[DFT (r2SCAN)] Ru2Mg5Ce [P4_2/ncm, No. 138]: principal EFG component Vzz at the Ru site = 17.7 ×10²¹ V/m², quadrupole asymmetry parameter for ruthenium = 0.42, abs(CQ) for Ru = 197 MHz, Ru NQR frequency ν_NQR (highest line) = 57.1 MHz
[DFT (r2SCAN)] NiAu6Zn3 [P21/m]: DOS at EF = 0.35 per eV per atom
[DFT (r2SCAN)] PdNi2Si4 [R-3m, No. 166]: average interband ε₂ between 800 and 2500 nm = 16
[DFT (r2SCAN)] InAsO4·H2O [P-1, No. 2]: principal EFG component Vzz at the In site = 4.26 ×10²¹ V/m², quadrupole asymmetry parameter for indium = 0.51, abs(CQ) for In = 79.5 MHz, In NQR frequency ν_NQR (highest line) = 13.0 MHz, principal EFG component Vzz at the As site = 4.34 ×10²¹ V/m², quadrupole asymmetry parameter for arsenic = 0.69
[r²SCAN+U] CoLi5F8 [Cmmm, No. 65]: energy above the convex hull = 30 meV atom⁻¹, mass per unit volume = 3.08 g/cc
[DFT (r2SCAN)] Ga4Ru5Nb [P4/mmm, No. 123]: free-carrier plasma frequency = 4.99 eV, rms electron group velocity at EF = 4.84 ×10⁵ m/s, ρ0 × λ = 12.3 ×10⁻¹⁶ Ω m², lowest Drude plasma frequency = 2.73 eV, ωp,max = 5.80 eV, resistivity–mean free path product along the best axis = 9.19 ×10⁻¹⁶ Ω m²
[DFT (r2SCAN)] alpha-KNO3: formation energy = -1.06 eV/atom [experimental value: formation enthalpy = -492.5 kJ/mol, or -1.021 eV/atom (298 K)]
[r²SCAN+rVV10] C10H7NS [P-1]: principal EFG component Vzz at the N site = -7.77 ×10²¹ V/m², quadrupole asymmetry parameter for nitrogen = 0.30, abs(CQ) for N = 3.84 MHz, N NQR frequency ν_NQR (highest line) = 3.17 MHz, principal EFG component Vzz at the S site = 17.4 ×10²¹ V/m², quadrupole asymmetry parameter for sulfur = 0.74
[DFT (r2SCAN)] Li8As2Se [Immm]: m*_DOS (electrons) = 0.47 m_e, effective density of states in the conduction band at 300 K = 8.1e+18 cm^-3, energy separation to the next conduction band = 1.62 eV, effective mass of holes = 0.60 m_e, mh* (DOS) = 1.3 m_e, VB effective density of states at 300 K = 3.9e+19 cm^-3
[DFT (r2SCAN)] ZnPdNiHf [I-4m2, No. 119]: Fermi-level DOS including spin-orbit effects = 0.36 per eV per atom
[DFT (r2SCAN)] Cr3Mo2V4 [P-3m1, No. 164]: reflectance (λ = 450 nm) = 58 %, reflectance (λ = 550 nm) = 60 %, reflectance (λ = 633 nm) = 61 %, reflectance (λ = 650 nm) = 62 %
[DFT (r2SCAN)] BiAg2La5 [I4/mcm, No. 140]: volume magnetization μ0M = 0.020 T, spin polarization P at the Fermi energy = 20 %
[DFT (r2SCAN)] AlCo2Y6 [Immm, No. 71] (remark: metallic, and in good metals electrons carry most of the heat): bulk modulus divided by modulus of rigidity = 1.68, longitudinal sound velocity = 4.39 km/s, shear wave velocity = 2.53 km/s, average speed of sound = 2.81 km/s, Debye temperature θD = 285 K, minimum lattice contribution to the thermal conductivity = 0.61 W m-1 K-1
[r²SCAN+rVV10] Ba2GeSb2 [P2_1/c, No. 14]: average Bader volume per Ba atom = 29.8 Å^3, average Bader volume per Ge atom = 26.4 Å^3, average Bader volume per Sb atom = 47.7 Å^3
[DFT (r2SCAN)] Ir2FeCa2 [Immm, No. 71]: magnitude of the Fe spin magnetic moment with spin-orbit coupling = 2.95 Bohr magnetons
[DFT (r2SCAN)] Y8CSe3S4 [R-3m, No. 166]: orbital-resolved DOS at EF for Y 4d (eV⁻¹ per Y atom) = 0.68, orbital-resolved DOS at EF for C 2p (eV⁻¹ per C atom) = 0.078, orbital-resolved DOS at EF for Se 4p (eV⁻¹ per Se atom) = 0.078, orbital-resolved DOS at EF for S 3p (eV⁻¹ per S atom) = 0.073
[DFT (r2SCAN)] TaNbW [Cmcm]: ε′(633 nm) = -0.18, imaginary relative permittivity (2nk) at 633 nm = 22
[DFT (r2SCAN)] Al3PdCa3 [C2/m, No. 12]: elastic modulus c11 = 73.3 GPa, elastic modulus c12 = 32.0 GPa, elastic modulus c13 = 32.2 GPa, elastic modulus c22 = 51.2 GPa, elastic modulus c23 = 40.5 GPa, elastic modulus c33 = 87.8 GPa
[r²SCAN+U+rVV10] Fe2KRbCl8 [C2/m, No. 12]: TCW = -2.1 K
[r²SCAN+rVV10] La2GeAt2 [R-3m]: effective mass of conduction electrons within the a–b plane = 0.32 m_e, effective mass of electrons along the crystallographic c axis = 23 m_e
[hybrid DFT (HSE06)] C26H32N4O8Zn [P-1, No. 2]: calculated direct band gap = 3.41 eV, calculated E_gap with SO coupling = 3.35 eV
[r²SCAN+rVV10] Cs2SiTe2Se [C2/m, No. 12]: energy above the convex hull = 1 meV atom⁻¹, cohesive energy (E_coh) = 3.31 eV/atom, mass per unit volume = 4.18 g/cc, SOC-corrected formation energy = -0.955 eV/atom
[r²SCAN+rVV10] HfNaCl14 [P1, No. 1]: volume magnetization μ0M = 0.025 T
[DFT (r2SCAN)] Mo2Ti6Zr [P-3m1, No. 164]: Zr magnetic moment = -0.15 Bohr magnetons, Mo magnetic moment = -0.10 Bohr magnetons
[DFT (r2SCAN)] Pt4Ba2Ge3As [P-4m2, No. 115]: unscreened Drude plasma frequency ħω_p = 4.19 eV, smallest eigenvalue of the unscreened plasma frequency tensor = 2.00 eV, lowest plasmon energy ħω_pl = 12.66 eV, −ε′/ε″ (633 nm) = 0.44, αs (opaque sample) = 41 %, daylight transmission at 10 nm thickness = 36 %
[hybrid DFT (HSE06)] RbSnS3 [P-1]: calculated Eg = 2.51 eV
[DFT (r2SCAN)] PdCo4Ti5 [P4/mmm, No. 123]: total magnetic moment per atom = 0.00 Bohr magnetons per atom
[DFT (r2SCAN)] Nb2EuO6 [Pnma, No. 62]: largest sphere-integrated spin magnetisation = 6.53 Bohr magnetons, energy of the most stable non-altermagnetic spin configuration with respect to the most stable altermagnetic one = -6.0 meV per magnetic atom
[hybrid DFT (HSE06)] PdPr2BaO5 [P4/mbm, No. 127] (remark: 4f levels left out): calculated Eg = 4.12 eV
[DFT (r2SCAN)] Na2Li2IrO4 [C2/m]: average spin moment per Ir atom including induced moments = 1 Bohr magnetons
[DFT (r2SCAN)] FeNi2 [Cmcm]: average Fe Bader charge = 0.23 e, average Ni Bader charge = -0.11 e
[DFT (r2SCAN)] Tb(HCO2)3 [R3m, No. 160]: hole effective mass mh* in the (001) plane = 36 m_e, mh* (∥ c) = 0.72 m_e